First-principles data

| Compound | Space group | System | Theory | Remark | Result |
|---|---|---|---|---|---|
| Ti5Pd | Cmmm | +3% uniaxial strain along [100] | MACE-MPA-0 (machine-learned potential) | - | E_strain 3.738 meV/atom; axial stress under uniaxial loading (tensile positive) 2.517 GPa |
| cubic ZnTiF6 | Fm-3m, #225 | ε_biax = +1.5% in the (001) plane | MS-PBEl | - | E_strain 3.237 meV/atom; average in-plane normal stress (+ tensile, − compressive) 2.443 GPa |
| chalcopyrite CdGeAs2 | I-42d | -1.5% uniaxial strain along [110] | DFT (r2SCAN) | - | E_strain 1.464 meV/atom; axial stress under uniaxial loading (tensile positive) -1.250 GPa |
| monoclinic Sr2Sc3InO8 | Cm, #8 | +2.25% biaxial strain parallel to (100), zero out-of-plane strain | r2SCAN+SOC | - | E_strain 13.70 meV/atom; average in-plane normal stress (+ tensile, − compressive) 7.246 GPa |
| tetragonal BeSe | P42/mnm, #136 | -2% uniaxial deformation along [001] | DFT-PBEsol | - | E_strain 3.197 meV/atom; axial stress under uniaxial loading (tensile positive) -2.791 GPa |
| orthorhombic NaBiHf2O6 | Imm2, #44 | +1% uniaxial deformation along [001] | DFT (r2SCAN) | - | E_strain 0.695 meV/atom; axial stress under uniaxial loading (tensile positive) 1.693 GPa |
| CsAlS2 | C2/c | +1.6% uniaxial strain along [010] | DFT (r2SCAN) | - | E_strain 0.455 meV/atom; axial stress under uniaxial loading (tensile positive) 0.290 GPa |
| ZnIn2Se4 | P-42m | +2% biaxial strain in the (001) plane, other dimensions held | PET-OMat-S (machine-learned potential) | - | E_strain 5.156 meV/atom; average in-plane normal stress (+ tensile, − compressive) 1.415 GPa |
| rhombohedral In3AlP4 | R3m, #160 | strained +0.75% in shear between [11-20] and [0001] | DFT (r2SCAN) | - | E_strain 0.140 meV/atom; shear stress 0.246 GPa |
| rhombohedral MgHgO2 | R-3m, #166 | +2% uniaxial deformation along [1-100] | SCAN+rVV10 | - | E_strain 1.983 meV/atom; axial stress under uniaxial loading (tensile positive) 2.681 GPa |
| monoclinic Cd2Sn2P3Sb | C2, #5 | +4.5% biaxial strain parallel to (010), zero out-of-plane strain | DFT-PBEsol | - | E_strain 38.75 meV/atom; average in-plane normal stress (+ tensile, − compressive) 4.626 GPa |
| K2SnHfSe4 | P2/m | +1.12% shear strain between [100] and [010] | PET-MAD-S 1.6 (machine-learned potential) | - | E_strain 0.326 meV/atom; shear stress 0.344 GPa |
| orthorhombic SbNbO4 | Cmc21, #36 | ε_biax = -0.8% in the (001) plane | PET-MAD-S 1.6+D3(BJ) (machine-learned potential) | - | E_strain 1.272 meV/atom; average in-plane normal stress (+ tensile, − compressive) -1.848 GPa |
| AlB5N6 | P3m1 | +2.25% biaxial strain in the (0001) plane | DFT-PBEsol | - | E_strain 16.65 meV/atom; average in-plane normal stress (+ tensile, − compressive) 17.31 GPa |
| hcp Au | P63/mmc | +1% uniaxial strain along [11-20], other dimensions held | DFT-PBEsol | doubtful: the k-mesh, or the interpolation on it, may be too coarse | E_strain 1.305 meV/atom; axial stress under uniaxial loading (tensile positive) 2.409 GPa |
| monoclinic HfSe3 | P21/m, #11 | strained +0.75% in shear between [100] and [010] | rVV10 | - | E_strain 0.114 meV/atom; shear stress 0.196 GPa |